DFT results

When orthorhombic ordered Sr0.5Ca0.5H2 (space group Cmc2_1, #36) (at p = 2 GPa) is calculated with HSE06, the calculated bandgap energy is 2.66 eV.
When rhombohedral ordered Ge0.9Si0.1 (space group R3m, #160) is calculated with PBE, the ΔE_f is 0.02 eV per atom.
When Zr3TiO8 (space group Amm2) (at 4 GPa) is calculated with PBEsol, the calculated bandgap energy is 2.76 eV.
We ran PBEsol on rhombohedral TiSi4C5 (space group R3m, #160) and found that its volume is 10.8 Å³ per atom.
When AuIn2Sb2 (space group P-1) (-1.5% biaxial strain in the (001) plane) is calculated with PBEsol, the volume is 24.0 Å³ per atom.
When 21R-SiC (uniaxially strained by -2% along [1-100]) is calculated with MACE-MPA-0 (machine-learned potential), the energy relative to the unstrained structure is 5.358 meV atom⁻¹ and the uniaxial stress (+ tensile, − compressive) is -8.117 GPa.
When tetragonal Al2TiLa3O9 (space group P4/mmm, #123) (uniaxially strained by +1% along [110]) is calculated with PBE, the average transverse strain is -0.270 %.
When orthorhombic GeSiO3 (space group Amm2, #38) is calculated with HSE06@PBE, the calculated direct gap E_g,dir is 3.990 eV.